First-principles data

La11Ni4Si6 (C2/m) by r²SCAN → average Bader volume per La atom 25.5 Å³, average Bader volume per Ni atom 18.5 Å³, average Bader volume per Si atom 31.9 Å³
B10Cs2K2O17 (C2/c, no. 15) by r²SCAN shifted to the HSE06 gap → real part of the refractive index at 589 nm with the electric field 30° off the a axis 1.52, n_b(589 nm) 1.56, principal index of refraction at λ = 589 nm with vibration direction 17° from c 1.58
CrF5MgS (P-1, no. 2) by r²SCAN+U → C24 7.2 GPa, C25 -3.7 GPa, C26 -1.2 GPa, C34 4.2 GPa, C35 -0.8 GPa, C36 1.9 GPa
Ag2BaIn4Pt (R-3m, no. 166) by r²SCAN → ε″ (interband, 3 eV) 10, ε″ (interband, 5 eV) 4.1
Au2Bi5Sr5 (C2/m, no. 12) by r²SCAN+rVV10 → electronic density of states at the Fermi level N(E_F) 0.36 per eV per atom
Ca2Rh5Ga2Sb (P4/mbm) by r²SCAN → worst-axis ρ_0λ 39.9 ×10⁻¹⁶ Ω m²
RhRu2Y4 (R-3m, no. 166) by r²SCAN → Y–Ru nearest-neighbor distance 2.91 Å, Y–Rh nearest-neighbor distance 2.94 Å
weberite-type O7Sm3Ta (Cmcm, no. 63) by r²SCAN → K/μ 1.84, longitudinal wave speed c_L 6.02 km/s, transverse speed of sound 3.38 km/s, Debye velocity 3.76 km/s, T_D 464 K, lower limit of lattice thermal conductivity 1.2 W/m-K
InSe8V6 (P-1, no. 2) by r²SCAN → Se 4p-band center vs. VBM (occupied states) -3.55 eV
In2VO5 (Cmcm) by r²SCAN+U → electron effective mass 5.80 m0
AgIr3Sn4Sr2 (P-4m2, no. 115) by r²SCAN → spectral width of the hyperbolic regime 0.00 eV, average interband contribution to Im(ε) in the 800–2500 nm range 41
TlHgCl3 (Pnma) by r²SCAN+rVV10 → m_h* along b 0.99 m0, hole effective mass along the a axis 2.5 m0, c-axis hole mass m_h,c 5.4 m0